First-principles data

| Compound | Space group | Case | Theory | E<sub>surf</sub> [J/m^2] |
|---|---|---|---|---|
| (001) O<sub>8</sub>TlV<sub>3</sub> surface | P2<sub>1</sub>/m | - | r²SCAN+U | 0.14 |
| (20-1) N<sub>7</sub>Zr<sub>8</sub> surface | C2/m | - | r²SCAN | 1.61 |
| Sr4Ga10Sn13 | I-43m | (321) surface | r²SCAN | 0.59 |
| (100) La<sub>2</sub>MgO<sub>4</sub> surface | P4<sub>2</sub>/ncm | - | r²SCAN | 1.14 |